AM05 gives Cs2CdGeS4 [I-4, no. 82] an electron effective mass of 0.46 m_0.

rSCAN predicts that Pb2CdSe2Te [P-3m1] (remark: doubtful) has an electron effective mass of 0.22 m_0.

PBEsol gives BiSO [I4/mmm, no. 139] (remark: doubtful: the gap is so narrow that the bands may be inverted) an electron effective mass of 0.33 m_0.

PBEsol predicts that FrLuSe2 [R-3m] has an electron effective mass of 0.40 m_0.